crystal; system; functional; work function [eV]
(100) orthorhombic GdNiO₃ surface; film 10.9 angstroms in thickness; GGA-PBEsol; 5.56